Calculated properties

When ordered Cd0.4Hg0.6Te in R3m, No. 160 ((0001) in-plane biaxial strain of -3%) is calculated with PBEsol, the average volume per atom is 33.2 Å3/atom.
We ran r2SCAN+rVV10 on TlCdFBr2 in P21/m, No. 11 ((001) in-plane biaxial strain of +0.5%) and found that its average volume per atom is 26.9 Å3/atom.